crystal	space group	measured	theory	remark	theoretical band gap [eV]
orthorhombic CaLa2H8	Immm, No. 71	-	HSE06 hybrid DFT	-	2.02
rock-salt sodium fluoride	Fm-3m, No. 225	band gap = 11.5 eV (approximate value)	HSE06 hybrid DFT	-	8.73
NdTa2O6F	Imma	-	r2SCAN meta-GGA	4f levels left out	3.69
Sr2SiO4	P-3m1	-	r2SCAN meta-GGA	-	2.82